DFT results

When GaAg3Sr in #107 is calculated with r²SCAN, the density of states within about 0.4 eV of the Fermi level is 0.421 states/eV per atom.
We ran SevenNet-l3i5 (machine-learned potential) on Zr4TiHfN2 in #12 and found that its volume is 17.5 Å³ per atom.
We ran PBEsol on a neutral vacant Ni site in In4AuNi in #123 (24-atom cell, chemical potentials of the pure elements) and found that its formation energy is 0.95 eV.
We ran r²SCAN on the neutral Sb self-interstitial in Ni3La2MgSb4 in #115 (periodic cell with 30 atoms) and found that its density of states within about 0.4 eV of the Fermi level is 0.414 states/eV per atom.
We ran PBEsol on the (100) surface of Ti4VBi2 in I4/mcm (10.4 Å film) and found that its density of states within about 0.2 eV of the Fermi level is 1.098 states/eV per atom.
We ran HISS on the (111) surface of Y6In2C in Fm-3m (5.6 Å film) and found that its density of states within about 0.2 eV of the Fermi level is 1.119 states/eV per atom.
When a (10-10)-oriented surface of Cu4PtCo in #164 (6.7-Å-thick slab) is calculated with r²SCAN, the density of states within about 0.2 eV of the Fermi level is 0.488 states/eV per atom, the spin polarisation near the Fermi level is -28.20 % and the largest spin moment on one atom is 2.008 μB.
When Mg2Cu3Si in P63/mmc is calculated with r²SCAN, the density of states within about 0.4 eV of the Fermi level is 0.218 states/eV per atom.
When ZnCuRh2Sc4 in #166 is calculated with MACE-MPA-0 (machine-learned potential), the formation energy is -0.66 eV per atom.
When a neutral Bi vacancy in BiGaSnTe in R3m (28-atom cell) is calculated with rMS-RPBEl, the density of states within about 0.4 eV of the Fermi level is 0.194 states/eV per atom.
We ran PBEsol on a neutral vacant Co site in Pd2CoTi3 in #123 (periodic cell with 24 atoms) and found that its mean outward shift of the defect site's first shell of neighbours is -0.032 Å and its largest shift of a host atom is 0.081 Å.
We ran PBEsol on GaFrSSe in #2 and found that its static dielectric constant is 9.1.